compound, symmetry, system, experiment, method, remark, result
GaSnBi, I4mm, -, -, PET-OMAD-S (machine-learned potential), -, c44 11.47 GPa; Poisson's ratio (Voigt–Reuss–Hill average) 0.436; isotropic aggregate VP 2.688 km s⁻¹; shear sound speed (polycrystalline) 0.904 km s⁻¹; Debye characteristic temperature from elastic data 104.8 K
rhombohedral BFO, -, under +1.8% shear between [0001] and [11-20], "BiFeO3 (perovskite): saturation moment per atom 0.01 μB (in a saturating field, 5 K, weak ferromagnetism of canted antiferromagnet, epitaxial film, SQUID magnetometry)", GGA-PBEsol, -, total magnetic moment per atom 0.0 μB per atom
CBr2Se4, Pna21, +0.75% uniaxial strain along [010], -, DSH, -, computed band-gap energy 3.0 eV
PtPd3, Cmmm, -, -, GGA-PBEsol, -, shear sound speed (polycrystalline) 2.080 km s⁻¹; Debye characteristic temperature from elastic data 285.5 K
Ti6Fe5Al, Immm, -, -, SevenNet-0 (machine-learned potential), -, bulk elastic modulus 181 GPa
AuTaF6, P4_2/mcm, -, -, GGA-PBEsol, -, volume 15 A^3/atom
C10HgMn2O10, P-1, at a pressure of 1.5 GPa, -, optPBE-vdW, -, hole conductivity effective mass (directional harmonic mean) 3.885 m0
C18H16O4S2, P2_1/c, at a pressure of 4 GPa, -, r2SCAN+D3(BJ), doubtful, electron effective mass 5.86 m0
LuAgS2, I4_1md, -, -, HSE, -, cell parameter a 5.347 Å; lattice constant c 11.94 Å; theoretical density 6.750 g/cc; avg. NN distance rNN 2.672 Å; shortest Lu–X distance (X in the first shell) 2.664 Å; longest Lu–neighbour distance in the first coordination sphere 2.719 Å
B20 ruthenium monosilicide, -, +2.4% [110] uniaxial strain, -, r²SCAN, -, volume 13 A^3/atom
Sn5ZnSe3Te3, P3m1, -, -, r²SCAN, -, density of states N(E) averaged over approximately EF ± 0.4 eV 0.127 states/eV per atom
CuAsSe4, I4_1md, -, -, GGA-PBEsol, -, volume 22 A^3/atom
SrMgSn2Se4, Cmmm, +1.5% biaxial strain in the (100) plane, -, GGA-PBEsol, -, R(589 nm) 51.33 %; RI at 589 nm 3.429; extinction coefficient at 589 nm 2.926; RI at 193 nm 1.462; extinction coefficient at 193 nm 1.985
MoRhNi2, P4/mmm, -, -, r2SCAN+rVV10, -, total magnetic moment per atom 0.3 μB per atom
NbV4Rh5, P4/mmm, -, -, AM05, doubtful: it includes the strain energy of another functional's geometry, formation energy -0.4 eV per atom
Hf7Rh6, R-3m, -, -, GGA-PBEsol, -, density of states N(E) averaged over approximately EF ± 0.4 eV 0.797 states/eV per atom
Ag2InGaO4, P-31m, -, -, r²SCAN, -, strong-absorption onset (α = 10 μm⁻¹) 3.410 eV; R(589 nm) 17.71 %; RI at 589 nm 2.453; extinction coefficient at 589 nm 0.006; RI at 193 nm 1.267; extinction coefficient at 193 nm 0.828
1T-NiTe2, P-3m1, -, -, HSE12s, doubtful: it includes the strain energy of another functional's geometry, ΔE (vs. R-3m phase) -21.30 meV per atom
6R-tantalum diselenide, -, -, -, DFT-LDA, -, density of states N(E) averaged over approximately EF ± 0.2 eV 0.642 states/eV per atom
Nb2MnPt9, P4/mmm, -, -, GGA-PBEsol, -, density of states N(E) averaged over approximately EF ± 0.4 eV 0.584 states/eV per atom; spin polarisation of the electronic states near the Fermi level 0.34 %; maximum local spin moment 4.102 μ_B
Ga3AlNP3, Amm2, -, -, GGA-PBEsol, -, Debye characteristic temperature from elastic data 471.2 K
RbK2Tl3I6, C2/m, -, -, GGA-PBEsol, -, electron effective mass 0.39 m0
gadolinium aluminum garnet (GdAG), -, constrained to the Gd3Ga5O12 lattice, "unstrained Gd3Al5O12 (garnet, Ia-3d): optical gap 5.87 eV (UV/vis absorption)", HSE, -, computed band-gap energy 5.7 eV
Rb2LaYO4, P2/m, -, -, r²SCAN, -, volume 18 A^3/atom
CaMgPb2P4, Aem2, -, -, GGA-PBEsol, -, computed band-gap energy 0.0 eV
Sr2TiO3F2, P4/nmm, -, -, r²SCAN, -, volume 14 A^3/atom
Co2GaGe, Fm-3m, -, -, PET-OMat-S (machine-learned potential), -, lowest optical phonon frequency at Γ (imaginary shown as negative) 168.3 cm⁻¹
Y2Zr2O7 (yttrium zirconate), Fd-3m, "+3.6% [001] uniaxial strain, lateral dimensions fixed", -, GGA-PBEsol, -, strain energy 15.42 meV per atom; uniaxial stress (tension positive) 10.60 GPa
CrRu6Sn, P4/mmm, -, -, rVV10, -, density of states N(E) averaged over approximately EF ± 0.2 eV 1.437 states/eV per atom
CsPrCdSe3, Cmcm, "biaxial ε∥ = -3%, (001) plane", -, HISS, -, total magnetic moment per atom 0.3 μB per atom
In3N2Sb, P31m, -1% [0001] uniaxial strain, -, vdW-DF-C09, -, density of states N(E) averaged over approximately EF ± 0.4 eV 0.213 states/eV per atom
MgGa, C2/m, -, -, HSE12s, -, computed band-gap energy 0.0 eV